Computed values

## InGaZnO<sub>4</sub> with an amorphous structure, O atom (bonded to 1 In, 2 Ga and 1 Zn; 2.68 Å from the defect) at an O vacancy holding two H (charge 0; as two H on metals; the missing O was bonded to 2 Ga and 1 Zn; nearest metals Ga at 1.9 Å, Zn at 2.1 Å, Ga at 2.5 Å, Ga at 3.1 Å and Zn at 3.4 Å)
DFT (r2SCAN) results
remark: such values missed their lab check; a learned potential made the glass
quadrupole coupling C_Q of ¹⁷O: 3.05 MHz
field-gradient asymmetry η: 0.67